First-principles data

Pa2Br8F [Immm] | HSE | theoretical band gap: 0.50 eV
Ag<sub>6</sub>TeS<sub>2</sub> [C2/c, monoclinic] | r²SCAN | bulk modulus B: 37.5 GPa
TaTeSe [P3m1, trigonal] | r²SCAN+rVV10 | ΔH<sub>f</sub>: -0.63 eV/atom
PdSbAs [P2<sub>1</sub>3, cubic] | r²SCAN (remark: metallic, and in good metals electrons carry most of the heat) | K/μ: 2.29 | longitudinal speed of sound: 4.58 km s⁻¹ | S-wave velocity V<sub>S</sub>: 2.41 km s⁻¹ | mean sound speed: 2.69 km s⁻¹ | Debye temperature: 292 K | minimum phonon thermal conductivity: 0.69 W/(m K)